{"compound": "ZnAl2Te4", "space_group": "I-4", "system": "holes", "method": "r2SCAN+SOC", "Seebeck coefficient at 300 K and a carrier concentration of 1e+18 cm⁻³ [μV K⁻¹]": 490, "Seebeck coefficient at 300 K and a carrier concentration of 1e+19 cm⁻³ [μV K⁻¹]": 300, "Seebeck coefficient at 300 K and a carrier concentration of 1e+20 cm⁻³ [μV K⁻¹]": 136, "Seebeck coefficient at 300 K and a carrier concentration of 1e+21 cm⁻³ [μV K⁻¹]": 44}
{"compound": "monoclinic Ba5Zn2(BO3)4F2", "space_group": "C2/c, monoclinic", "system": "valence-band holes", "method": "r2SCAN+SOC", "remark": "The holes are so heavy that they may hop rather than move in bands, which the calculation assumes", "maximum S²σ/τ at 300 K [×10¹⁰ W/(m K² s)]": 1.5, "maximum S²σ/τ at 600 K [×10¹⁰ W/(m K² s)]": 2.1, "maximum S²σ/τ at 900 K [×10¹⁰ W/(m K² s)]": 3.0}
{"compound": "rhombohedral thorium(IV) nitride (Th3N4)", "space_group": "R-3m, rhombohedral", "method": "r2SCAN+SOC", "ni(900 K) [per cm³]": 1.3e+16}
{"compound": "rhombohedral Mg2InSbO6", "space_group": "R3, rhombohedral", "method": "r²SCAN", "powder SHG coefficient [pm/V]": 2.10, "max. d_SHG (all polarizations parallel) [pm/V]": 3.60, "Miller coefficient [pm/V]": 0.106}